In₂C₃N₆ (C2/m, no. 12) / mTASK (remark: doubtful) / directionally averaged hole effective mass (harmonic mean) 3.181 m₀
MgGeF₆ (P3̄1c, no. 163) / AM05 (remark: doubtful) / directionally averaged hole effective mass (harmonic mean) 7.283 m₀